First-principles data

| Formula | Space group | System | Method | Remark | Result |
|---|---|---|---|---|---|
| Ni4Sc5Mg | #123 | (110) face, 8.9 Å film | HSE06 | - | average DOS within approximately ±0.2 eV of the Fermi level 0.520 states/eV per atom |
| Ga2Al22Hf9Sc3 | #1 | middle pair | r2SCAN | - | average DOS within approximately ±0.4 eV of the Fermi level 0.329 states/eV per atom |
| Sb3AsSe6 | #11 | sheet, 2 layers | vdW-DF2 | - | E_vac − E_CBM 4.76 eV |
| MnIr3 | Pm-3m | (111) surface, 4.4 Å film | BEEF-vdW | doubtful: it includes the strain energy of another functional's geometry | surface energy 2.24 J/m^2 |
| W2Ta6Nb | #71 | - | r2SCAN | - | average distance from Ta to its 8 nearest neighbors 2.851 Å |
| CaY2Cu6 | P6/mmm | - | PET-MAD-S 1.6 (machine-learned potential) | - | arithmetic mean of the Voigt and Reuss shear moduli 25.36 GPa; isotropic Young's modulus in the Voigt–Reuss–Hill (VRH) scheme 68.46 GPa; elastic stiffness constant C11 123.2 GPa; elastic stiffness constant C12 78.81 GPa; elastic stiffness constant C13 53.75 GPa; elastic stiffness constant C33 87.20 GPa |
| Y2S2Se | #71 | - | LDA | - | S-wave velocity of the polycrystalline material 2.585 km/s; elastic Debye temperature θ_D 291.1 K |
| Ni2PdSc | #123 | neutral vacancy on the Ni sublattice, 32-atom cell | PBEsol | - | average DOS within approximately ±0.4 eV of the Fermi level 0.948 states/eV per atom; spin polarization near E_F -16.23 %; maximum local spin moment 0.212 Bohr magnetons |
| AlCo8Ti3 | #47 | - | PBEsol | - | a-axis length 3.395 Å; lattice parameter b 3.641 Å; c 11.00 Å; volumetric mass density 7.840 g cm⁻³; nearest-neighbor distance averaged over all atoms 2.448 Å; average distance from Ti to its 12 nearest neighbors 2.525 Å |
| IrTiGe | #190 | neutral vacancy on the Ir sublattice (10-fold site), 36-atom cell | r2SCAN | - | average DOS within approximately ±0.4 eV of the Fermi level 0.383 states/eV per atom |
| Ti2CaO4 | #63 | Te substituting for Ti, 1 in 12 | HSE06 | doubtful: the cell isn't fully relaxed | substitution energy E_sub 6.82 eV |
| Cu4Sb4SeS3Te4 | Pm | - | MACE-MPA-0+D3(BJ) (machine-learned potential) | - | volume per atom 24.1 A^3/atom |